Computed values

We ran r2SCAN+D3(BJ) on a 2D form of ZnPS$_3$ (R$\bar{3}$, No. 148) (1 layer) and found that its electron affinity χ is 3.6 eV.
We ran PBEsol on ordered Cs$_{0.8}$K$_{0.2}$Au (P4/mmm, No. 123) and found that its G$_{VRH}$ is 8.73 GPa, its Young's modulus E in the Hill approximation is 22.06 GPa, its single-crystal elastic constant C11 is 23.81 GPa, its single-crystal elastic constant C12 is 11.85 GPa and its single-crystal elastic constant C13 is 10.86 GPa.
We ran OFR2 on a Sc-for-Pt substitution in Cu3Au-type TiPt$_3$ (3.7% Sc) and found that its DOS near E$_F$ (about ±0.4 eV) is 0.722 states/eV per atom.
When the ScRhAs (0 0 1) surface (Pnma, No. 62) (3.7 Å film) is calculated with PBEsol, the WF is 3.2 eV.
We ran SG4 on BaGe$_7$P$_{12}$ (R$\bar{3}$, No. 148) and found that its formation enthalpy is -0.2 eV per atom.
We ran HSE06 on the KNa$_2$P (1 0 0) surface (Pmmn, No. 59) (4.9 Å film) and found that its average nearest-neighbor distance is 2.855 Å, its vertical distance between the film's topmost and bottommost nuclei is 2.732 Å and its minimum atomic pair distance r$_{min}$ is 2.762 Å.
We ran r²SCAN on a Cu-for-Ta substitution in L12 TaRh$_3$ (1 in 8) and found that its substitution energy is 3.1 eV.
When Ba3SiS3O2 (Cmm2) is calculated with SevenNet-0+D3(BJ) (machine-learned potential), the θ$_D$ from the mean sound velocity is 205.0 K.
We ran LDA on a (001) thin film of Pb$_2$RuBiO$_6$ (about 8 Å thick (on the ordered crystal's own axes), with Ba for the outermost Pb) and found that its calculated E$_g$ is 0.0 eV.
We ran r²SCAN on a neutral C interstitial in YSc$_3$C$_2$S$_2$ (P3m1, No. 156) (32-atom cell, from the pure elements) and found that its E$_f$ is 1.3 eV.
We ran LDA on Sb4As2Te3S (Cm) and found that its DOS near E$_F$ (about ±0.4 eV) is 0.179 states/eV per atom.
When the (11-20) surface of YNi4ZnSn2 (R-3m) (4.2 Å film) is calculated with r2SCAN+rVV10, the DOS near E$_F$ (about ±0.2 eV) is 0.866 states/eV per atom.
When the MgCdZnS$_3$ (1 0 0) surface (Imm2, No. 44) (7.9 Å film) is calculated with LDA+U, the ionization potential (IP) is 6.3 eV.
When a Zr-for-vanadium substitution (next to 4 Al, 1 Mn and 9 V) in V$_4$MnAl (P4/mmm, No. 123) (1 in 16) is calculated with HSE06, the substitution energy is 0.4 eV.
When a neutral vacant Cd site (site 3 of 3) in MgCd$_3$Hg$_4$Te$_8$ (Pm, No. 6) (32-atom cell, from the pure elements) is calculated with PBEsol, the E$_f$ is 2.2 eV.
When ZrMnPt2 (I4/mmm) is calculated with PBEsol+DMFT, the largest long-lived d-shell local moment in the paramagnetic state is 3.631 μB and the max. d-shell μ$_{inst}$ is 3.763 μB.